Simulation summary

[DFT-HSE06] V12Al3Ge in No. 47, Ga(Al) (site 2 of 2), 1 in 6 (remark: doubtful: the cell isn't fully relaxed): average DOS within approximately ±0.4 eV of the Fermi level = 0.746 states/eV per atom
[DFT (LDA)] 2H-niobium diselenide, Al(Nb), 1 in 8 (remark: doubtful: the cells may differ in a second way, such as a distortion that only some of them made, so their differences needn't come from the stated change): average DOS within approximately ±0.4 eV of the Fermi level = 0.680 states/eV per atom
[WC] Zr6MnAu in Cmmm: average DOS within approximately ±0.4 eV of the Fermi level = 1.082 states/eV per atom
[DFT-r2SCAN] MgZn2Al2 in No. 139: average DOS within approximately ±0.4 eV of the Fermi level = 0.278 states/eV per atom
[HSE12s] PtAg8 in No. 139, Pd(Ag) (next to 10 Ag and 2 Pt), 1 in 24: average DOS within approximately ±0.4 eV of the Fermi level = 0.207 states/eV per atom
[DFT-HSE06] Ba2Nb5O9 in No. 123, La(Ba), 1 in 4: average DOS within approximately ±0.4 eV of the Fermi level = 0.136 states/eV per atom
[BEEF-vdW] AgCu in R-3m, Ir substituting for Cu, 1 in 16: average DOS within approximately ±0.4 eV of the Fermi level = 0.299 states/eV per atom
[DFT (LDA)] RhPd3Ge4 in No. 6: average DOS within approximately ±0.4 eV of the Fermi level = 0.295 states/eV per atom
[r²SCAN+rVV10] Fe5Pt3 in No. 65: average DOS within approximately ±0.4 eV of the Fermi level = 0.650 states/eV per atom, near-E_F spin polarization = -58.92 %, largest atomic spin magnetic moment = 3.190 Bohr magnetons
[AM05] FeCo2S4 in No. 141, Cr(Fe), 1 in 4: average DOS within approximately ±0.4 eV of the Fermi level = 0.799 states/eV per atom
[HSEsol] TiCuAl5 in No. 160, Mn(Ti), 1 in 4: average DOS within approximately ±0.4 eV of the Fermi level = 0.393 states/eV per atom, total magnetization of the cell = 0.010 Bohr magnetons, largest atomic spin magnetic moment = 4.048 Bohr magnetons
[DFT-PBEsol] Y4ZnSe3 in No. 139, neutral V(Se) (site 1 of 2), 32-atom cell: average DOS within approximately ±0.4 eV of the Fermi level = 0.541 states/eV per atom
[HISS] Sn4Bi2P in No. 166, neutral Sn(i), 28-atom cell: average DOS within approximately ±0.4 eV of the Fermi level = 0.309 states/eV per atom
[DFT-PBEsol] CaCu3 in No. 166, Cd(Ca), 1 in 8: average DOS within approximately ±0.4 eV of the Fermi level = 0.396 states/eV per atom
[DFT (LDA)] BaZnSi in P63/mmc, Ga substituting for Si, 25% Ga: average DOS within approximately ±0.4 eV of the Fermi level = 0.555 states/eV per atom
[DFT-HSE06] Cu2SiTe4 in No. 121, neutral V(Si), 35-atom cell: average DOS within approximately ±0.4 eV of the Fermi level = 0.552 states/eV per atom